Calculated properties

monoclinic Au2CdSiSe3Te (Cm) (under 0.5 GPa pressure) was studied in DFT (PBEsol), where its bulk modulus equals 41 GPa.